DFT-PBEsol run on La/H co-substituted polar orthorhombic HfO2, La at 3.12% of the cation sublattice and H at 1.56% of the anion sublattice, stress-free, one quasi-random Hf31LaO63H cell, single domain, axis 1 the long one and 3 along the polarization as counted from fluorite (remark: not checked against measurements) finished: piezoelectric charge constant d33 = -2.1 pm/V, piezoelectric charge constant d31 = -2.8 pm/V, piezoelectric charge constant d32 = -1.8 pm/V, piezoelectric charge constant d15 = -2.7 pm/V, piezoelectric charge constant d24 = 7.1 pm/V, d33,f of a substrate-clamped film along the c axis = -3.61 pm/V
DFT-HSE06 run on polar orthorhombic (Pca21) Hf0.5Zr0.5O2 with La on 12.5% of the cation sites and F on 6.25% of the anion sites, stress-free, one quasi-random Hf14Zr14La4O60F4 cell, single domain, axis 1 the long one and 3 along the polarization as counted from fluorite (remark: not checked against measurements) finished: piezoelectric charge constant d33 = -1.7 pm/V, piezoelectric charge constant d31 = -7.4 pm/V, piezoelectric charge constant d32 = -0.8 pm/V, piezoelectric charge constant d15 = -5.3 pm/V, piezoelectric charge constant d24 = 6.5 pm/V, d33,f of a substrate-clamped film along the c axis = -3.72 pm/V
DFT-PBEsol run on polar orthorhombic (Pca21) HfO2 with La on 3.12% of the cation sites and V on 3.12% of the cation sites, stress-free, one quasi-random Hf30LaVO64 cell, single domain, axis 1 the long one and 3 along the polarization as counted from fluorite (remark: not checked against measurements) finished: piezoelectric charge constant d33 = -2.3 pm/V, piezoelectric charge constant d31 = -7.6 pm/V, piezoelectric charge constant d32 = -1.9 pm/V, piezoelectric charge constant d15 = -5.4 pm/V, piezoelectric charge constant d24 = 8.5 pm/V, d33,f of a substrate-clamped film along the c axis = -4.76 pm/V
DFT (LDA) run on Hf0.25Zr0.75O2:Y (Pca2₁, 6.25% cation-site substitution, 1.56% of O sites vacant for charge balance), stress-free, one quasi-random Zr23Hf7Y2O63 cell, single domain, axis 1 the long one and 3 along the polarization as counted from fluorite (remark: not checked against measurements) finished: piezoelectric charge constant d33 = -3.3 pm/V, piezoelectric charge constant d31 = 0.3 pm/V, piezoelectric charge constant d32 = -3.0 pm/V, piezoelectric charge constant d15 = -1.1 pm/V, piezoelectric charge constant d24 = 8.9 pm/V, d33,f of a substrate-clamped film along the c axis = -4.24 pm/V
DFT (LDA) run on HfO2:(Si,Sn) in the polar Pca2₁ phase, on 6.25% and 6.25% of cation sites respectively, stress-free, one quasi-random Hf28Si2Sn2O64 cell, single domain, axis 1 the long one and 3 along the polarization as counted from fluorite (remark: not checked against measurements; the polar phase is strongly distorted; uncertain, as one strain is very soft) finished: piezoelectric charge constant d33 = -6.2 pm/V, piezoelectric charge constant d31 = -9.6 pm/V, piezoelectric charge constant d32 = 2.2 pm/V, piezoelectric charge constant d15 = -13.7 pm/V, piezoelectric charge constant d24 = 13.8 pm/V
DFT-HSE06 run on ZrO2:Eu (Pca2₁, 12.5% cation-site substitution, 3.12% of O sites vacant for charge balance), stress-free, one quasi-random Zr28Eu4O62 cell, single domain, axis 1 the long one and 3 along the polarization as counted from fluorite (remark: not checked against measurements; a more distorted form of the stress-free polar phase is lower; functionals disagree widely) finished: piezoelectric charge constant d33 = -1.1 pm/V, d33,f of a substrate-clamped film along the c axis = -2.09 pm/V
DFT-HSE06 run on ZrO2:(Ca,Mo) in the polar Pca2₁ phase, on 6.25% and 6.25% of cation sites respectively, stress-free, one quasi-random Zr28Ca2Mo2O64 cell, single domain, axis 1 the long one and 3 along the polarization as counted from fluorite (remark: not checked against measurements; uncertain, as one strain is very soft) finished: piezoelectric charge constant d33 = -3.4 pm/V, piezoelectric charge constant d31 = -13.3 pm/V, piezoelectric charge constant d32 = -4.4 pm/V, piezoelectric charge constant d15 = -9.3 pm/V, piezoelectric charge constant d24 = 8.7 pm/V
DFT-HSE06 run on wurtzite AlN with As on 2.08% of the anion sites, stress-free, Al48N47As cell, single domain (remark: the same calculation in r2SCAN+rVV10 missed its lab check) finished: piezoelectric charge constant d33 = 5.4 pm/V, piezoelectric charge constant d31 = -2.2 pm/V, piezoelectric charge constant d15 = -2.7 pm/V, d33,f of a substrate-clamped film along the c axis = 4.18 pm/V
DFT-r2SCAN run on polar orthorhombic (Pca21) ZrO2 with La on 6.25% of the cation sites, Sc on 6.25% of the cation sites and compensating vacancies on 3.12% of the O sites, stress-free, one quasi-random Zr28La2Sc2O62 cell, single domain, axis 1 the long one and 3 along the polarization as counted from fluorite (remark: not checked against measurements; a more distorted form of the stress-free polar phase is lower) finished: piezoelectric charge constant d33 = -1.8 pm/V, piezoelectric charge constant d31 = -2.0 pm/V, piezoelectric charge constant d32 = -3.4 pm/V, piezoelectric charge constant d15 = -2.4 pm/V, piezoelectric charge constant d24 = 8.5 pm/V, d33,f of a substrate-clamped film along the c axis = -3.59 pm/V
DFT-PBEsol run on Se-for-anion substituted Pca21 HfO2, 1.56% of the anion sites, stress-free, Hf32O63Se cell, single domain, axis 1 the long one and 3 along the polarization as counted from fluorite (remark: not checked against measurements) finished: piezoelectric charge constant d33 = -2.2 pm/V, piezoelectric charge constant d31 = -2.6 pm/V, piezoelectric charge constant d32 = -2.0 pm/V, piezoelectric charge constant d15 = -2.7 pm/V, piezoelectric charge constant d24 = 8.3 pm/V, d33,f of a substrate-clamped film along the c axis = -3.70 pm/V
DFT (LDA) run on w-ZnS:Mg with Mg at 50% of cation sites, stress-free, one quasi-random Zn24Mg24S48 cell, single domain (remark: not checked against measurements) finished: piezoelectric charge constant d33 = 7.0 pm/V, piezoelectric charge constant d31 = -3.5 pm/V, piezoelectric charge constant d15 = -8.2 pm/V, d33,f of a substrate-clamped film along the c axis = 4.01 pm/V
r2SCAN+rVV10 run on HfO2 in the polar orthorhombic Pca2₁ phase with Y on 6.25% of the cation sublattice, layered by filling adjacent cation planes ⊥ b in turn, and charge-compensating vacancies on 1.56% of O sites, stress-free, Hf30Y2O63 cell, single domain, axis 1 the long one and 3 along the polarization as counted from fluorite (remark: not checked against measurements) finished: piezoelectric charge constant d33 = -2.6 pm/V, piezoelectric charge constant d31 = -2.3 pm/V, piezoelectric charge constant d32 = -2.2 pm/V, piezoelectric charge constant d15 = -2.6 pm/V, piezoelectric charge constant d24 = 6.3 pm/V, d33,f of a substrate-clamped film along the c axis = -3.99 pm/V
r2SCAN+rVV10 run on Li and Y co-doped wurtzite ZnO (8.33% and 8.33% of cation sites, respectively), stress-free, one quasi-random Zn40Li4Y4O48 cell, single domain (remark: this method missed its lab check) finished: piezoelectric charge constant d33 = 25.2 pm/V, piezoelectric charge constant d31 = -11.6 pm/V, piezoelectric charge constant d15 = -16.6 pm/V, d33,f of a substrate-clamped film along the c axis = 10.54 pm/V
DFT-HSE06 run on HfO2:(Sc,Mo) in the polar Pca2₁ phase, on 6.25% and 3.12% of cation sites respectively, stress-free, one quasi-random Hf29Sc2MoO64 cell, single domain, axis 1 the long one and 3 along the polarization as counted from fluorite (remark: not checked against measurements) finished: piezoelectric charge constant d33 = -1.9 pm/V, piezoelectric charge constant d31 = -7.1 pm/V, piezoelectric charge constant d32 = -1.8 pm/V, piezoelectric charge constant d15 = -5.2 pm/V, piezoelectric charge constant d24 = 5.6 pm/V, d33,f of a substrate-clamped film along the c axis = -3.96 pm/V
r2SCAN+rVV10 run on w-Zn0.67Mg0.33O:Be with Be at 4.17% of cation sites, stress-free, one quasi-random Zn30Mg16Be2O48 cell, single domain (remark: this method missed its lab check) finished: piezoelectric charge constant d33 = 14.4 pm/V, piezoelectric charge constant d31 = -6.7 pm/V, piezoelectric charge constant d15 = -10.6 pm/V, d33,f of a substrate-clamped film along the c axis = 7.14 pm/V
DFT (LDA) run on ZrO2:(Sr,Ta) in the polar Pca2₁ phase, on 6.25% and 12.5% of cation sites respectively, stress-free, one quasi-random Zr26Ta4Sr2O64 cell, single domain, axis 1 the long one and 3 along the polarization as counted from fluorite (remark: not checked against measurements) finished: piezoelectric charge constant d33 = -1.9 pm/V, piezoelectric charge constant d31 = -1.1 pm/V, piezoelectric charge constant d32 = -4.0 pm/V, piezoelectric charge constant d15 = -0.4 pm/V, piezoelectric charge constant d24 = 13.4 pm/V, d33,f of a substrate-clamped film along the c axis = -3.62 pm/V